Computed values

## Ge<sub>4</sub>Te<sub>2</sub>SeS (R3m)
DFT-PBE results
net magnetization: 0.00 μ_B/atom

## Sr<sub>3</sub>Mn<sub>2</sub>Re<sub>2</sub>O<sub>12</sub> (P2<sub>1</sub>)
r²SCAN+U results
net magnetization: 0.00 μ_B/atom